Compound	Space group	Case	Functional	Remark	Result	expt.
Y2SiSe	R-3m	-	HSE06	-	elastic stiffness c33 122.0 GPa; elastic stiffness c44 58.35 GPa; Poisson's ratio (Hill) 0.227; longitudinal wave speed cL in a polycrystal 5.213 km/s; isotropic aggregate VS 3.099 km/s; Debye characteristic temperature from elastic data 350.6 K	-
Au6InSn	Cmmm	+2.25% [100]/[010] shear strain	LDA	-	mean density of states in a window of roughly ±0.2 eV centred on EF 0.330 states/eV per atom; strain energy per atom 1.137 meV/atom; shear component of the stress tensor 0.899 GPa	-
In2Al3PAs4	Imm2	-	PET-OMat-S (machine-learned potential)	-	compression modulus 61 GPa	-
zincblende CoN	-	(110) in-plane biaxial strain of -1%	PBEsol	-	mean density of states in a window of roughly ±0.2 eV centred on EF 0.713 states/eV per atom; ⟨vF⟩ 4.985 10⁵ m/s; strain energy per atom 1.765 meV/atom; mean biaxial stress (tension positive) -2.641 GPa	-
LiTaOsSn	F-43m	-	PBEsol	without LO-TO splitting	maximum zone-center phonon frequency (no LO-TO splitting) 422 cm-1	-
Na3AlF6	I4/mmm	-	GW (G₀W₀@HSE06)	-	calculated direct gap Eg,dir 10.26 eV	-
alpha-quartz SiO2	P3_221	+1.5% [0001]/[11-20] shear strain	HSE06+BSE	-	Eb^exc of the direct-exciton ground state 1.236 eV; n_BSE(589 nm) 1.595	unstrained SiO2 (quartz, P3121): refractive index 1.542 (single crystal, at 589.3 nm); unstrained SiO2 (α-quartz, P3121): exciton binding energy 0.6 eV (single crystal, approximate, absorption edge minus first exciton peak)
Au2AlInO4	R-3m	-	r2SCAN	-	calculated direct gap Eg,dir 1.934 eV	-
FrAg2CuSe2	C2/m	-	PBEsol	-	heat of formation -0.37 eV/atom	-
Re4Fe2PtNi3	P4mm	-	LDA	doubtful: it includes the strain energy of another functional's geometry	heat of formation 0.12 eV/atom	-
Mn2Ni9Sb	P4/mmm	-	SevenNet-0 (machine-learned potential)	without LO-TO splitting	maximum zone-center phonon frequency (no LO-TO splitting) 243 cm-1	-
In5AlP4As2	P3m1	-	PBEsol	-	heat of formation -0.24 eV/atom	-